formula & space group & system & functional & remark & result \\
\hline
monoclinic zirconium oxide & P2_1/c & F_O-Y_Zr associate, net charge -1, electron spin 1/2, host O site with 3 bonds to Zr averaging 2.09 Å, symmetry close to C1 & PBEsol on HSE06 geometries & - & integrated spin density summed over all F sites 0.01 electrons; integrated spin density summed over all O sites 0.31 electrons; integrated spin density summed over all Y sites 0.00 electrons; integrated spin density summed over all Zr sites 0.68 electrons \\
monoclinic HfO2 & P21/c & F on O's site next to Y on Hf's site, charge -1, spin 1/2, on the O site with 3 Hf at a mean 2.08 Å, about C1 symmetry & r2SCAN on HSE06 geometries & - & integrated spin density summed over all F sites 0.01 electrons; integrated spin density summed over all Hf sites 0.64 electrons; integrated spin density summed over all O sites 0.35 electrons; integrated spin density summed over all Y sites 0.00 electrons \\
monoclinic gallia & - & F_O-Ti_Ga associate, charge state +1, S = 1/2, at the O site coordinated by 3 Ga (mean bond length 1.91 Å) and the Ga site coordinated by 6 O (mean bond length 2.00 Å), approximately C1 symmetry & PBEsol on HSE06 geometries & - & integrated spin density summed over all F sites 0.02 electrons; integrated spin density summed over all Ga sites 0.08 electrons; integrated spin density summed over all O sites 0.12 electrons; integrated spin density summed over all Ti sites 0.77 electrons \\
HfSiO4 & I41/amd & F on O's site next to Si on Hf's site, charge +2, spin 1/2, about C1 symmetry & DFT-HSE06 & - & integrated spin density summed over all F sites 0.00 electrons; integrated spin density summed over all Hf sites -0.01 electrons; integrated spin density summed over all O sites 1.03 electrons; integrated spin density summed over all Si sites -0.02 electrons \\
diamond-cubic germanium & Fd-3m & V_Ge-F_i associate, q=-1, S=1, approx. Cs, expt. lattice & PBEsol on HSE06 geometries & the ground state is unsure; probably depends on the cell's size; not a gapped ground state in this method & integrated spin density summed over all F sites 0.04 electrons; integrated spin density summed over all Ge sites 1.96 electrons \\
bixbyite In2O3 & Ia-3 & Ga on In's site next to interstitial F, charge 0, spin 1/2, on the In site with 6 O at a mean 2.18 Å, about C1 symmetry & DFT-HSE06 & - & integrated spin density summed over all F sites 0.05 electrons; integrated spin density summed over all Ga sites -0.01 electrons; integrated spin density summed over all In sites -0.01 electrons; integrated spin density summed over all O sites 0.97 electrons \\
hexagonal La2O3 & P-3m1 & F on O's site next to Hf on La's site, charge -1, spin 1/2, on the O site with 6 La at a mean 2.73 Å, about C1 symmetry & DD-PBE0 on HSE06 geometries & the cell is far too small for this state & integrated spin density summed over all F sites 0.00 electrons; integrated spin density summed over all Hf sites 0.00 electrons; integrated spin density summed over all La sites 0.55 electrons; integrated spin density summed over all O sites 0.45 electrons \\